Relaxed structures from a DFT study of interstitial H near the interface of HfSiO4 on Si(001)

They can include metastable forms and reference structures, such as a clean host or a free molecule. Learned potentials proposed many of the starting structures, and made any amorphous part.

A periodic cell (H5Hf19O88Si123, charge -1), relaxed in r2SCAN:
235
Lattice="10.8885 0 0 0 10.8885 0 -1.2979 0.0441 32.6726" pbc="T T T"
O 9.27 1.413 0.141
O 1.213 3.922 0.066
O 3.602 6.813 0.086
Si 0.261 5.215 0.434
Si 4.827 5.76 0.423
Si 5.639 10.234 0.438
Si 8.129 2.486 0.634
Si 7.448 8.641 0.62
Si 10.378 0.332 0.691
Si 2.288 2.862 0.732
Si 2.538 7.916 0.705
Si 9.348 4.171 1.729
Si 6.5 1.224 1.761
Si 6.462 6.86 1.779
Si 3.844 9.518 1.838
Si 3.854 4.132 1.89
Si 9.204 9.559 1.879
Si 1.055 1.407 2.051
Si 1.112 6.71 2.052
Si 5.207 2.675 3.14
Si 7.9 5.479 3.077
Si 10.572 8.161 3.215
Si 2.482 10.875 3.224
Si 7.871 0.015 3.276
Si 10.594 2.842 3.291
Si 5.131 8.14 3.264
Si 2.514 5.412 3.373
Si 6.574 4.08 4.489
Si 3.82 1.378 4.568
Si 9.237 1.417 4.596
Si 9.2 6.81 4.557
Si 1.092 9.517 4.561
Si 6.507 9.522 4.609
Si 1.092 4.096 4.685
Si 3.832 6.816 4.682
Si 10.626 0.025 5.91
Si 7.888 2.764 5.946
Si 5.228 5.422 5.933
Si 5.158 0.017 5.951
Si 2.457 2.702 5.976
Si 10.586 5.485 5.955
Si 2.436 8.188 5.976
Si 7.872 8.162 5.956
Si 1.086 1.35 7.33
Si 6.527 1.388 7.293
Si 3.833 4.09 7.292
Si 9.248 4.111 7.327
Si 1.063 6.834 7.314
Si 6.539 6.794 7.339
Si 9.259 9.548 7.272
Si 3.799 9.554 7.333
Si 7.893 0.013 8.631
Si 2.452 5.463 8.63
Si 2.443 0.012 8.709
Si -0.275 2.736 8.676
Si 5.181 2.744 8.661
Si 7.901 5.455 8.713
Si -0.283 8.202 8.66
Si 5.162 8.175 8.681
Si 3.833 1.397 10.026
Si 9.224 1.369 10.017
Si 1.114 4.111 10.012
Si 3.779 6.814 10.033
Si 9.262 6.85 10.039
Si 6.551 9.547 10.023
Si 6.518 4.09 10.058
Si 1.071 9.526 10.052
Si 5.194 0.035 11.375
Si 7.858 2.7 11.41
Si 2.501 2.78 11.376
Si -0.244 5.487 11.362
Si 5.149 5.472 11.398
Si 2.429 8.165 11.422
Si 7.896 8.191 11.413
Si -0.309 10.896 11.37
Si 1.108 1.384 12.624
Si 9.252 4.117 12.653
Si 3.839 9.557 12.71
Si 6.497 1.355 12.838
Si 3.837 4.124 12.817
Si 1.076 6.806 12.816
Si 6.501 6.834 12.756
Si 9.239 9.56 12.793
Si -0.227 2.761 13.924
Si 2.45 0.045 13.992
Si 7.862 5.407 14.034
Si 5.177 8.248 14.135
Si 5.162 2.75 14.229
Si 2.477 5.48 14.195
Si -0.315 8.177 14.157
Si 7.857 10.867 14.205
Si 9.319 1.456 15.292
Si 1.058 4.047 15.408
Si 9.092 6.83 15.427
Si 1.16 9.57 15.389
Si 3.676 1.387 15.49
Si 3.861 6.878 15.543
Si 6.61 4.083 15.566
Si 6.53 9.499 15.68
Si -0.12 0.2 16.595
Si -0.489 5.317 16.584
Si 5.627 5.88 16.708
Si 8.36 2.979 16.794
Si 2.741 8.536 16.817
Si 4.905 10.801 16.814
Si 2.021 2.455 16.869
Si 7.327 7.548 16.892
O 9.369 4.213 17.235
O 0.91 1.282 17.347
O 3.858 9.649 17.495
H 9.993 10.333 17.608
O 0.322 6.2 17.67
O 5.364 0.831 18.095
O 8.188 2.071 18.102
H 5.248 5.516 18.095
O 2.384 3.01 18.338
O 2.069 8.219 18.267
O 7.63 7.54 18.498
Hf 0.574 7.195 19.318
O 3.15 0.667 19.584
Si 4.781 1.022 19.592
O -0.36 0.475 19.804
O 9.896 8.586 19.758
Hf 3.192 9.441 19.91
Hf 8.818 1.753 19.972
Hf 1.514 2.136 19.969
O 9.818 5.915 20.016
O 4.15 7.752 20.066
O 5.087 2.473 20.208
O -0.108 3.302 20.157
O 7.486 0.42 20.305
O 4.34 5.074 20.255
O 1.945 6.283 20.319
O 1.249 9.25 20.306
Hf 8.229 7.306 20.385
O 8.334 3.68 20.466
Si -0.254 9.873 20.489
O 5.189 10.56 20.461
Si 3.518 6.398 20.74
Si 9.726 4.426 20.751
Si 4.248 3.643 21.008
O 2.702 3.207 21.067
O 7.574 9.012 21.264
Si 6.599 10.386 21.453
O 7.036 6.237 21.648
O 1.373 0.977 21.794
O 3.16 9.781 22.012
O -0.646 9.933 22.05
O 9.316 1.692 22.094
O 9.995 4.789 22.32
O 3.616 6.602 22.317
O 9.277 7.394 22.34
O 4.9 3.883 22.503
Si 2.638 0.325 22.645
O 5.719 9.278 22.613
O 6.896 0.608 22.652
O 3.811 1.373 22.869
Si 8.009 1.7 23.124
Hf 7.328 8.031 23.204
Hf -0.203 0.423 23.302
Hf 6.541 5.059 23.343
Si 9.675 6.096 23.251
O 7.348 3.146 23.368
Hf 4.106 8.219 23.364
O 5.733 6.976 23.9
O 2.077 8.09 24.033
O 1.78 10.916 23.98
O 8.244 5.933 24.051
Hf 4.524 2.669 24.203
O 0.027 6.321 24.232
O 8.897 1.035 24.346
O 7.872 9.189 24.625
O 5.623 1.289 25.019
Si 1.35 6.946 24.95
O -0.228 10.134 24.992
O 5.608 4.374 25.163
O 2.414 5.725 25.208
O 4.055 9.119 25.209
O 2.97 3.187 25.276
Hf 1.774 9.644 25.767
Hf 8.856 10.367 25.818
H 2.828 0.27 26.189
Si 2.495 4.442 26.182
O 1.068 7.755 26.295
Si 5.889 1.087 26.58
Si 4.558 9.241 26.738
O 7.473 0.814 26.876
O 1.046 4.27 26.923
O -1.038 1.126 26.993
O 5.634 8.077 27.13
O 5.259 10.626 27.14
Hf 5.676 4.404 27.2
O 5.54 2.48 27.3
O 3.56 4.629 27.432
O 8.868 9.164 27.388
O 0.923 10.245 27.534
O 3.232 9.094 27.635
O 7.599 4.686 27.723
Si 0.169 0.662 27.911
O 1.163 1.915 28.331
Hf 8.367 1.11 28.689
O 5.188 6.078 28.703
Si 5.778 7.598 28.687
Hf 0.584 4.025 28.756
O 9.539 3.191 28.875
Si 8.42 8.883 28.903
Si 8.625 4.59 28.97
O -0.937 5.588 29.035
O 3.606 0.786 29.057
O 7.367 7.646 29.063
O -0.675 0.409 29.32
Si 2.348 1.622 29.51
O 7.79 10.263 29.458
O 5.207 3.75 29.579
O 1.588 5.643 29.646
Hf 3.653 5.002 29.689
O 4.888 8.481 29.689
Hf 3.327 9.712 29.653
O 7.151 2.063 29.83
O 2.394 3.238 29.848
O -1.102 8.512 29.787
O 1.605 8.662 29.988
O 7.697 4.552 30.314
Hf 0.165 6.99 30.346
Si 6.526 3.398 30.444
O 1.618 0.565 30.53
Hf 0.182 10.051 30.711
O 3.954 5.351 31.588
O 3.863 10.254 31.576
O -0.957 6.074 31.702
H 6.587 8.282 31.929
O 6.128 3.208 31.995
O 0.353 8.388 32.07
O -0.979 10.761 32.087
H 1.673 2.187 32.307

A periodic cell (H5Hf19O88Si123, charge -1), relaxed in r2SCAN:
235
Lattice="10.8885 0 0 0 10.8885 0 -1.2979 0.0441 32.6726" pbc="T T T"
O 9.262 1.438 0.146
O 1.207 3.95 0.059
O 3.605 6.834 0.09
Si 0.255 5.241 0.442
Si 4.828 5.778 0.432
Si 5.63 10.259 0.403
Si 8.123 2.512 0.637
Si 7.436 8.658 0.6
Si 10.373 0.356 0.677
Si 2.28 2.888 0.726
Si 2.547 7.947 0.698
Si 6.491 1.241 1.749
Si 9.344 4.192 1.735
Si 6.46 6.881 1.78
Si 3.849 9.545 1.828
Si 3.847 4.151 1.889
Si 9.198 9.575 1.859
Si 1.05 1.426 2.043
Si 1.112 6.741 2.045
Si 5.198 2.688 3.135
Si 7.895 5.499 3.08
Si 2.478 0.006 3.216
Si 10.562 8.179 3.207
Si 7.863 0.027 3.262
Si 10.59 2.856 3.289
Si 5.129 8.163 3.26
Si 2.508 5.433 3.369
Si 6.567 4.092 4.485
Si 3.815 1.391 4.567
Si 9.229 1.428 4.589
Si 9.197 6.825 4.557
Si 1.087 9.532 4.554
Si 6.506 9.538 4.607
Si 1.089 4.112 4.681
Si 3.829 6.834 4.678
Si 5.152 0.028 5.95
Si 10.618 0.036 5.906
Si 7.881 2.772 5.942
Si 5.221 5.434 5.929
Si 2.451 2.715 5.974
Si 10.58 5.496 5.954
Si 2.428 8.2 5.971
Si 7.867 8.173 5.956
Si 1.079 1.359 7.327
Si 6.523 1.396 7.293
Si 3.828 4.099 7.292
Si 9.242 4.117 7.324
Si 1.058 6.842 7.313
Si 6.533 6.802 7.337
Si 3.793 9.562 7.331
Si 9.255 9.556 7.272
Si 7.886 0.018 8.633
Si 2.445 5.468 8.632
Si 2.434 0.016 8.707
Si -0.283 2.74 8.675
Si 5.176 2.75 8.661
Si 7.893 5.458 8.711
Si -0.29 8.207 8.66
Si 5.154 8.178 8.681
Si 3.827 1.399 10.024
Si 9.217 1.37 10.019
Si 1.107 4.111 10.013
Si 3.772 6.816 10.036
Si 9.256 6.851 10.038
Si 6.544 9.548 10.025
Si 6.513 4.093 10.061
Si 1.066 9.528 10.053
Si 5.184 0.033 11.376
Si 7.85 2.698 11.414
Si 2.495 2.777 11.378
Si -0.252 5.485 11.363
Si 5.14 5.47 11.402
Si 2.421 8.164 11.426
Si 7.887 8.187 11.414
Si -0.317 10.894 11.372
Si 1.106 1.376 12.626
Si 9.248 4.113 12.658
Si 3.832 9.554 12.716
Si 6.486 1.351 12.84
Si 3.83 4.118 12.823
Si 1.068 6.799 12.819
Si 6.494 6.829 12.761
Si 9.232 9.554 12.794
Si -0.226 2.756 13.924
Si 2.438 0.035 14.003
Si 7.85 5.395 14.039
Si 5.17 8.243 14.142
Si 5.151 2.741 14.238
Si 2.468 5.47 14.201
Si -0.324 8.166 14.16
Si 7.845 10.858 14.203
Si 9.314 1.446 15.278
Si 1.056 4.033 15.421
Si 9.08 6.818 15.428
Si 1.149 9.552 15.399
Si 3.664 1.376 15.503
Si 3.854 6.868 15.547
Si 6.603 4.067 15.578
Si 6.524 9.492 15.689
Si -0.141 0.183 16.59
Si -0.5 5.304 16.581
Si 5.618 5.868 16.715
Si 8.364 2.955 16.796
Si 2.734 8.519 16.832
Si 4.894 10.788 16.824
Si 2.008 2.434 16.894
Si 7.32 7.536 16.898
O 9.362 4.198 17.237
O 0.89 1.262 17.339
O 3.856 9.627 17.503
H 9.965 10.329 17.607
O 0.315 6.196 17.657
O 5.339 0.824 18.106
O 8.22 2.014 18.083
H 5.234 5.509 18.104
O 2.073 8.197 18.287
O 2.368 2.959 18.375
O 7.626 7.521 18.502
Hf 0.57 7.152 19.325
O 3.136 0.618 19.613
Si 4.766 0.982 19.611
O -0.31 0.425 19.835
O 9.901 8.549 19.772
Hf 3.192 9.394 19.939
Hf 8.832 1.685 19.966
Hf 1.515 2.084 20.015
O 9.811 5.869 20.003
O 4.132 7.696 20.12
O 7.495 0.34 20.246
O -0.1 3.255 20.165
O 5.079 2.413 20.263
O 4.337 5.006 20.319
O 1.936 6.202 20.299
O 8.332 3.618 20.401
Hf 8.224 7.261 20.39
O 1.258 9.173 20.352
Si -0.239 9.818 20.52
O 5.184 10.504 20.453
Si 9.708 4.372 20.725
Si 3.493 6.326 20.764
O 2.701 3.135 21.126
Si 4.247 3.576 21.086
O 7.585 8.967 21.275
Si 6.613 10.342 21.424
O 7.022 6.208 21.645
O 1.392 0.938 21.887
O 9.307 1.621 22.076
O 3.145 9.752 22.054
O -0.628 9.887 22.08
O 9.942 4.728 22.298
O 3.544 6.545 22.343
O 9.279 7.346 22.338
O 6.907 0.582 22.591
O 4.885 3.803 22.578
O 5.711 9.235 22.597
Si 2.657 0.285 22.736
O 3.867 1.28 22.982
Si 7.984 1.687 23.122
O 7.465 3.209 23.232
Si 9.632 6.027 23.233
Hf 7.319 7.986 23.21
Hf -0.211 0.399 23.32
Hf 6.516 4.988 23.341
Hf 4.103 8.172 23.327
O 5.699 6.965 23.896
O 2.007 8.057 24
O 8.214 5.925 24.056
O 1.819 10.916 24.111
O 0.016 6.189 24.198
O 8.909 1.036 24.33
Hf 4.545 2.547 24.361
O 7.821 9.167 24.638
O 6.178 1.512 24.867
Si 1.292 6.892 24.885
O -0.275 10.089 24.989
O 3.941 9.169 25.145
O 5.626 4.364 25.172
O 2.898 3.269 25.252
O 2.44 5.817 25.282
Hf 1.709 9.492 25.735
Hf 8.776 10.398 25.797
H 4.203 1.344 25.903
Si 2.5 4.488 26.204
O 0.896 7.757 26.199
Si 5.817 1.134 26.412
Si 4.555 9.212 26.646
O 7.428 0.768 26.91
O 9.818 1.214 26.93
O 5.341 10.557 26.949
O 1.044 4.38 26.953
O 5.54 7.983 27.042
Hf 5.705 4.413 27.197
O 5.684 2.51 27.304
O 1.142 10.59 27.301
O 3.58 4.643 27.449
O 8.932 9.218 27.391
O 3.181 9.2 27.5
O 7.612 4.779 27.729
Si 0.162 0.797 27.82
O 1.12 2.038 28.343
Hf 8.335 1.136 28.644
Si 5.761 7.625 28.631
Hf 0.576 4.111 28.776
O 5.189 6.113 28.76
O 9.541 3.251 28.872
Si 8.429 8.932 28.887
O 3.563 0.861 28.967
Si 8.62 4.64 28.978
O 7.348 7.711 28.984
O -0.945 5.65 29.063
O -0.644 0.373 29.198
Si 2.324 1.698 29.488
O 7.806 10.298 29.472
O 5.211 3.761 29.588
O 4.871 8.59 29.556
Hf 3.316 9.806 29.609
Hf 3.672 5.026 29.7
O 1.597 5.716 29.669
O -1.116 8.538 29.799
O 7.178 2.089 29.855
O 2.392 3.295 29.87
O 1.59 8.766 29.892
O 7.693 4.59 30.323
Hf 0.153 7.03 30.362
O 1.614 0.627 30.502
Si 6.536 3.42 30.45
Hf 0.174 10.109 30.679
O 3.853 10.29 31.532
O 3.966 5.374 31.602
O -0.962 6.12 31.721
H 6.569 8.286 31.909
O 6.127 3.239 32.001
O 0.404 8.437 32.036
O -0.99 10.81 32.056
H 1.664 2.212 32.301

A periodic cell (H5Hf19O88Si123, charge +1), relaxed in r2SCAN:
235
Lattice="10.8885 0 0 0 10.8885 0 -1.2979 0.0441 32.6726" pbc="T T T"
O 3.601 6.79 0.039
O 9.263 1.411 0.117
O 1.221 3.924 0.058
Si 0.264 5.209 0.446
Si 4.838 5.753 0.428
Si 5.66 10.24 0.484
Si 8.123 2.484 0.611
Si 7.453 8.638 0.635
Si 10.37 0.334 0.673
Si 2.295 2.871 0.741
Si 2.571 7.902 0.718
Si 9.335 4.172 1.714
Si 6.504 1.24 1.771
Si 6.459 6.86 1.788
Si 3.852 9.516 1.85
Si 3.856 4.139 1.899
Si 9.211 9.564 1.88
Si 1.053 1.401 2.034
Si 1.115 6.715 2.051
Si 7.897 5.477 3.079
Si 5.203 2.681 3.15
Si 10.574 8.165 3.218
Si 2.475 10.875 3.224
Si 7.875 0.02 3.279
Si 10.588 2.837 3.276
Si 5.133 8.139 3.278
Si 2.515 5.42 3.378
Si 6.571 4.084 4.497
Si 3.812 1.379 4.57
Si 9.234 1.424 4.6
Si 9.197 6.812 4.556
Si 1.088 9.52 4.569
Si 6.507 9.529 4.613
Si 1.083 4.096 4.675
Si 3.826 6.822 4.695
Si 10.619 0.031 5.915
Si 5.222 5.426 5.94
Si 5.151 0.021 5.954
Si 2.447 2.706 5.974
Si 7.883 2.768 5.952
Si 10.58 5.485 5.953
Si 2.428 8.194 5.986
Si 7.868 8.164 5.957
Si 1.076 1.358 7.334
Si 6.517 1.394 7.296
Si 3.82 4.094 7.294
Si 9.24 4.117 7.331
Si 1.051 6.836 7.317
Si 6.531 6.802 7.343
Si 3.791 9.562 7.34
Si 9.249 9.553 7.275
Si 7.88 0.018 8.635
Si 2.441 5.468 8.635
Si 2.432 0.019 8.714
Si -0.286 2.743 8.681
Si 5.168 2.75 8.663
Si 7.89 5.461 8.717
Si -0.297 8.205 8.662
Si 5.152 8.18 8.687
Si 3.82 1.406 10.031
Si 9.208 1.376 10.02
Si 1.099 4.12 10.019
Si 3.765 6.822 10.038
Si 9.246 6.859 10.046
Si 6.536 9.555 10.031
Si 6.502 4.099 10.06
Si 1.055 9.532 10.052
Si 5.178 0.043 11.383
Si 7.839 2.707 11.41
Si 2.486 2.788 11.382
Si -0.259 5.498 11.368
Si 5.134 5.479 11.404
Si 2.411 8.174 11.423
Si 7.878 8.199 11.423
Si -0.329 10.898 11.371
Si 1.09 1.386 12.622
Si 9.231 4.127 12.652
Si 3.815 9.568 12.716
Si 6.479 1.366 12.844
Si 3.819 4.134 12.824
Si 1.058 6.822 12.822
Si 6.48 6.845 12.767
Si 9.219 9.57 12.804
Si -0.25 2.762 13.912
Si 2.423 0.052 14.003
Si 7.845 5.416 14.038
Si 5.145 8.261 14.144
Si 5.142 2.758 14.235
Si 2.458 5.495 14.197
Si -0.332 8.191 14.17
Si 7.836 10.88 14.216
Si 9.306 1.468 15.3
Si 1.026 4.058 15.388
Si 9.076 6.84 15.434
Si 1.131 9.591 15.419
Si 3.649 1.395 15.5
Si 6.584 4.096 15.567
Si 3.834 6.889 15.562
Si 6.492 9.521 15.687
Si -0.138 0.233 16.63
Si -0.514 5.312 16.579
Si 5.607 5.891 16.716
Si 8.335 2.996 16.78
Si 2.71 8.546 16.836
Si 4.864 10.812 16.838
Si 1.992 2.485 16.852
Si 7.295 7.569 16.863
O 9.349 4.216 17.259
O 0.89 1.318 17.417
O 3.814 9.664 17.571
O 0.336 6.163 17.68
H 9.976 10.386 17.661
O 5.295 0.86 18.124
O 8.159 2.073 18.093
H 5.253 5.545 18.116
O 2.344 3.058 18.34
O 2.044 8.241 18.318
O 7.593 7.574 18.484
Hf 0.54 7.172 19.301
Si 4.724 1.038 19.618
O 3.082 0.687 19.653
O 9.9 8.598 19.726
O -0.321 0.522 19.884
Hf 8.766 1.768 19.938
Hf 1.474 2.147 19.875
Hf 3.143 9.446 19.867
O 9.759 5.907 19.977
O -0.19 3.269 20.114
O 5.033 2.483 20.24
O 4.228 5.073 20.25
O 4.076 7.774 20.192
O 7.441 0.418 20.278
Hf 8.204 7.32 20.327
O 1.863 6.295 20.395
O 1.246 9.289 20.399
O 8.255 3.677 20.45
Si -0.271 9.877 20.484
O 5.126 10.549 20.462
Si 9.661 4.413 20.692
Si 3.438 6.387 20.79
Si 4.165 3.645 21.018
O 2.623 3.166 21.067
O 7.574 9.018 21.233
Si 6.564 10.364 21.399
O 6.991 6.283 21.628
O -0.769 9.946 22.017
O 9.167 1.727 22.132
O 1.346 0.971 22.176
O 3.128 9.83 22.188
O 9.941 4.741 22.263
O 9.273 7.372 22.315
O 3.584 6.552 22.376
O 4.852 3.963 22.482
O 6.818 0.545 22.631
O 5.712 9.23 22.57
Si 2.754 0.397 22.806
O 3.906 1.481 22.843
Hf -0.369 0.48 23.213
Si 7.858 1.661 23.161
Si 9.637 6.042 23.188
Hf 7.353 8.048 23.166
Hf 6.457 5.153 23.298
Hf 4.107 8.21 23.317
O 7.064 3.04 23.452
O 5.744 7.004 23.905
O 8.22 5.88 24
O 2.063 8.007 24.071
Hf 4.797 2.689 24.187
O 0.016 6.201 24.156
O 8.778 1.009 24.369
O 2.319 0.2 24.451
O 7.942 9.149 24.619
O -0.121 10.176 24.842
H 2.48 1.029 24.945
Si 1.335 6.768 24.871
O 5.662 1.134 25
O 2.424 5.59 25.15
O 5.617 4.446 25.178
O 4.041 9.081 25.207
O 3.117 3.036 25.286
Hf 8.962 10.313 25.791
Hf 1.856 9.297 25.86
Si 2.584 4.318 26.156
O 0.972 7.586 26.235
Si 5.948 1.011 26.566
Si 4.609 9.182 26.725
O 7.491 0.614 26.902
O -1.004 1.137 26.94
O 1.125 4.177 26.887
O 5.734 8.088 27.087
O 5.106 10.654 27.121
O 5.667 2.449 27.212
Hf 5.743 4.391 27.226
O 1.211 10.55 27.236
O 3.624 4.589 27.404
O 9.05 9.123 27.369
O 3.208 9.018 27.525
O 7.668 4.675 27.723
Si 0.243 0.733 27.834
O 1.187 1.962 28.378
Hf 8.439 1.055 28.672
Hf 0.645 4.054 28.743
O 5.232 6.102 28.673
Si 5.873 7.596 28.655
O 9.613 3.159 28.864
Si 8.543 8.839 28.877
Si 8.692 4.554 28.973
O -0.875 5.562 29.04
O 7.463 7.619 29.001
O 3.582 0.801 29.056
O -0.558 0.273 29.191
O 7.889 10.209 29.429
O 5.283 3.755 29.499
Si 2.355 1.655 29.576
O 1.662 5.677 29.606
O 4.978 8.544 29.588
Hf 3.709 5.006 29.701
Hf 3.419 9.755 29.731
O 7.188 2.023 29.756
O -1.01 8.473 29.787
O 2.446 3.27 29.873
O 1.689 8.75 29.948
O 7.759 4.496 30.309
Si 6.574 3.354 30.405
Hf 0.228 6.975 30.404
O 1.622 0.635 30.609
Hf 0.236 10.066 30.752
O 3.997 5.352 31.581
O 3.904 10.254 31.59
O -0.925 6.073 31.702
O 6.125 3.153 31.934
H 6.566 8.295 31.929
O -1.019 10.771 32.031
O 0.417 8.396 32.052
H 1.704 2.215 32.321

A periodic cell (H5Hf19O88Si123, charge +1), relaxed in r2SCAN:
235
Lattice="10.8885 0 0 0 10.8885 0 -1.2979 0.0441 32.6726" pbc="T T T"
O 1.227 3.928 0.035
O 3.585 6.807 0.03
O 9.252 1.43 0.124
Si 0.271 5.212 0.441
Si 4.826 5.777 0.44
Si 5.642 10.243 0.432
Si 8.115 2.5 0.632
Si 7.444 8.648 0.611
Si 10.354 0.349 0.679
Si 2.296 2.88 0.745
Si 2.566 7.922 0.729
Si 9.34 4.184 1.722
Si 6.486 1.239 1.755
Si 6.458 6.877 1.786
Si 3.858 9.532 1.842
Si 3.851 4.152 1.903
Si 9.199 9.568 1.871
Si 1.05 1.41 2.034
Si 1.111 6.722 2.049
Si 5.2 2.686 3.146
Si 7.897 5.49 3.079
Si 10.566 8.172 3.213
Si 2.476 10.884 3.221
Si 7.864 0.026 3.269
Si 10.59 2.845 3.281
Si 5.135 8.154 3.276
Si 2.513 5.431 3.382
Si 6.572 4.088 4.492
Si 3.813 1.386 4.57
Si 9.231 1.426 4.594
Si 9.198 6.819 4.559
Si 1.089 9.524 4.562
Si 6.51 9.536 4.616
Si 1.087 4.101 4.68
Si 3.829 6.832 4.692
Si 10.621 0.034 5.91
Si 7.885 2.771 5.949
Si 5.225 5.431 5.937
Si 5.153 0.027 5.955
Si 2.451 2.711 5.978
Si 10.582 5.49 5.955
Si 2.43 8.2 5.984
Si 7.871 8.17 5.96
Si 1.08 1.358 7.333
Si 6.524 1.396 7.297
Si 3.828 4.096 7.295
Si 9.245 4.117 7.331
Si 1.058 6.838 7.317
Si 6.536 6.802 7.343
Si 3.796 9.563 7.34
Si 9.258 9.555 7.277
Si 7.888 0.019 8.636
Si 2.448 5.468 8.636
Si 2.438 0.019 8.715
Si -0.28 2.742 8.682
Si 5.177 2.75 8.666
Si 7.897 5.46 8.718
Si -0.287 8.206 8.665
Si 5.158 8.18 8.687
Si 3.83 1.403 10.032
Si 9.219 1.373 10.024
Si 1.11 4.115 10.019
Si 3.775 6.818 10.04
Si 9.258 6.854 10.046
Si 6.547 9.552 10.03
Si 6.514 4.095 10.064
Si 1.067 9.53 10.057
Si 5.191 0.039 11.383
Si 7.853 2.703 11.418
Si 2.496 2.782 11.384
Si -0.248 5.491 11.371
Si 5.144 5.473 11.405
Si 2.424 8.168 11.429
Si 7.892 8.194 11.421
Si -0.315 10.897 11.376
Si 1.103 1.382 12.631
Si 9.25 4.118 12.662
Si 3.833 9.561 12.717
Si 6.493 1.357 12.848
Si 3.832 4.124 12.826
Si 1.072 6.81 12.826
Si 6.499 6.835 12.763
Si 9.235 9.563 12.804
Si -0.231 2.758 13.933
Si 2.442 0.044 14.003
Si 7.858 5.406 14.043
Si 5.172 8.25 14.138
Si 5.155 2.749 14.24
Si 2.471 5.478 14.203
Si -0.318 8.181 14.17
Si 7.855 10.87 14.218
Si 9.322 1.454 15.312
Si 1.054 4.043 15.419
Si 9.091 6.828 15.437
Si 1.154 9.575 15.412
Si 3.666 1.383 15.505
Si 3.862 6.873 15.547
Si 6.604 4.08 15.575
Si 6.521 9.499 15.688
Si -0.119 0.206 16.629
Si -0.499 5.306 16.589
Si 5.626 5.878 16.717
Si 8.354 2.98 16.8
Si 2.741 8.524 16.818
Si 4.895 10.794 16.823
Si 2.017 2.457 16.887
Si 7.32 7.548 16.887
O 9.361 4.211 17.263
O 0.907 1.287 17.413
O 3.845 9.644 17.544
H 9.995 10.342 17.645
O 0.317 6.178 17.693
O 5.351 0.828 18.109
O 8.186 2.073 18.122
H 5.253 5.528 18.11
O 2.089 8.195 18.293
O 2.381 3.009 18.369
O 7.623 7.541 18.511
Hf 0.577 7.18 19.314
O 3.138 0.655 19.622
Si 4.771 1.01 19.6
O 9.901 8.569 19.791
O -0.347 0.477 19.855
Hf 1.499 2.104 19.946
Hf 3.183 9.424 19.851
Hf 8.811 1.755 19.968
O 9.802 5.9 20.03
O -0.146 3.261 20.143
O 4.136 7.749 20.145
O 5.078 2.456 20.226
O 4.3 5.06 20.238
O 7.493 0.402 20.308
O 1.257 9.257 20.32
O 1.916 6.275 20.368
Hf 8.24 7.301 20.355
O 8.298 3.668 20.495
Si -0.246 9.864 20.507
O 5.186 10.538 20.46
Si 9.707 4.399 20.732
Si 3.492 6.374 20.756
Si 4.216 3.628 20.988
O 2.68 3.167 21.079
O 7.602 8.996 21.274
Si 6.606 10.36 21.419
O 7.028 6.257 21.68
O 1.367 0.972 21.898
O 9.278 1.696 22.149
O 3.15 9.772 22.053
O -0.641 9.92 22.074
O 9.985 4.728 22.308
O 3.624 6.543 22.344
O 9.287 7.355 22.412
O 4.894 3.9 22.471
O 5.72 9.229 22.585
Si 2.654 0.312 22.708
O 6.887 0.527 22.664
O 3.856 1.341 22.906
Si 7.959 1.645 23.154
Si 9.638 6.005 23.248
Hf 7.329 8.023 23.19
Hf -0.202 0.414 23.309
Hf 6.478 5.103 23.321
Hf 4.096 8.214 23.284
O 7.131 3.013 23.458
O 5.725 6.978 23.912
O 2.024 8 23.969
Hf 4.758 2.601 24.13
O 8.23 5.804 24.064
O 1.845 10.916 24.103
O 0.006 6.101 24.275
O 8.869 0.99 24.378
O 7.827 9.118 24.691
Si 1.328 6.833 24.851
O 5.685 1.15 25.044
O -0.243 10.028 24.953
O 3.112 3.102 25.21
O 5.607 4.403 25.209
O 2.439 5.67 25.173
O 3.947 9.187 25.154
Hf 1.734 9.444 25.705
Hf 8.854 10.311 25.799
Si 2.657 4.361 26.077
H 0.334 4.514 26.155
O 0.972 7.668 26.188
Si 5.901 1.021 26.614
Si 4.507 9.215 26.683
O 1.034 4.218 26.762
O 7.445 0.639 26.965
O -1.054 1.204 26.963
O 5.631 8.099 27.028
O 5.068 10.651 27.143
Hf 5.735 4.368 27.223
O 1.239 10.679 27.174
O 5.593 2.442 27.286
O 3.513 4.531 27.441
O 9.008 9.174 27.418
O 3.135 9.061 27.511
O 7.674 4.619 27.719
Si 0.225 0.789 27.805
O 1.161 2.039 28.379
O 5.2 6.086 28.601
Si 5.809 7.603 28.585
Hf 8.425 1.034 28.705
Hf 0.632 4.079 28.839
O 9.649 3.193 28.946
Si 8.493 8.85 28.906
Si 8.681 4.568 28.988
O -0.876 5.577 29.009
O 7.397 7.636 28.952
O 3.546 0.837 29.065
O -0.548 0.275 29.165
O 5.266 3.776 29.538
O 7.859 10.216 29.498
Si 2.326 1.685 29.591
O 1.64 5.697 29.608
O 4.911 8.501 29.562
Hf 3.713 5.028 29.72
Hf 3.382 9.753 29.657
O 7.208 2.069 29.769
O -1.065 8.473 29.82
O 2.403 3.303 29.923
O 1.643 8.77 29.933
O 7.742 4.546 30.315
Si 6.572 3.384 30.429
Hf 0.226 7.036 30.426
O 1.572 0.686 30.619
Hf 0.213 10.104 30.756
O 3.869 10.244 31.541
O 3.99 5.384 31.586
O -0.913 6.076 31.691
H 6.567 8.286 31.912
O 6.127 3.187 31.954
O -1.05 10.801 32.019
O 0.408 8.43 32.062
H 1.722 2.22 32.339
